Computed values

Calculations on LiSr3Cd (Cmcm) with r2SCAN meta-GGA yield an unscreened Drude plasma energy of 3.16 eV, a lowest of the three principal unscreened plasma energies of 2.81 eV, an energy of the lowest plasmon mode of 6.14 eV, a Q<sub>LSP</sub> (−ε′/ε″) at 633 nm of 1.4, an α<sub>s</sub> (opaque sample) of 35 % and a T<sub>lum</sub> (film thickness 10 nm) of 63 %.